Computed values

[PBEsol] La3Co2Ge4(0 1 0) surface [C2/m, No. 12], 6.2 Å slab: average DOS within approximately ±0.2 eV of the Fermi level = 0.838 states/eV per atom
[PBEsol] VIr8, (110) thin film, slab thickness ca. 11 Å, Miller indices {100} referred to the underlying cubic lattice: vacuum work function = 5.41 eV
[PBEsol] Mo2PtAl9 [R3, No. 146], neutral Al antisite on the Mo site (next to 9 Al and 3 Pt), 48-atom cell, chemical potentials of the pure elements: E_f = -0.70 eV
[LDA] CmSe2 [P4/nmm, No. 129], substitutional Br on the Se site (8-fold site), 1 of 16 replaced (remark: doubtful: it includes the strain energy of another functional's geometry): energy of substitution = -0.30 eV